First-principles data

CHNH2 adsorbed on Si-terminated IrSi(011) (axes b < a < c)
functional: rev-vdW-DF2
shortest C–Si bond length between adsorbate and surface: 1.89 Å
shortest C–Ir bond length between adsorbate and surface: 2.17 Å
shortest N–Si bond length between adsorbate and surface: 1.99 Å
d(C–H) in the adsorbate: 1.10 Å
d(C–N) in the adsorbate: 1.52 Å
d(N–H) in the adsorbate: 1.03 Å

β-Si3N4 in P63/m, P on N's site, on the N site with 3 Si neighbours at a mean 1.74 Å, net spin 0 μB at charge 0 and 1 μB at charge -1
functional: DD-r²SCAN
remark: one charge is never the lowest (negative U); such values missed their lab check
emission FWHM at 0 K for hole capture in charge state -1: 0.81 eV